First-principles data

At the r²SCAN level, the recoil ejection of Br from the surface of Si(100)-(2×1):H surface (one H per dimer atom) after substitution of Br for H at 6.8 sites/nm² (outward normal impulse on an outermost bromine atom bound to 1 surface silicon atom, 1.18 nm² simulation cell at 0 K) (remark: this method missed its lab check on differences between elements' cohesive energies) shows an energy cost of removing a neutral bromine atom with all atomic positions fixed of 3.53 eV.

According to HSE06 on r2SCAN geometries, the recoil ejection of F from the surface of rearranged form of amorphous SiO2 with OH, then modified (added HF: 0.7 per nm²) (PKA: F with 1 F–Si bond to the surface, depth from topmost atom: 1.47 Å, direction: outward normal, cell: 1.45 nm², temperature: 0 K) (remark: not checked against measurements; a learned potential made the glass) has an energy cost of removing a neutral fluorine atom with all atomic positions fixed of 6.97 eV.

According to PBEsol on r2SCAN geometries, the recoil ejection of SiF3 from the surface of (100) face of Si0.5Ge0.5, 2×1 reconstructed and covered with one hydrogen per dimer atom, after gaining 3.3 HF units per square nanometer (center-of-mass impulse on SiF3 along the outward normal, with its Si atom 1.40 Å below the highest atom and 1 Si-Ge bond to the substrate, cell area 1.22 nm², T = 0 K) (remark: not checked against measurements) has an energy to remove a neutral SiF3 fragment to infinity without any relaxation of 3.06 eV.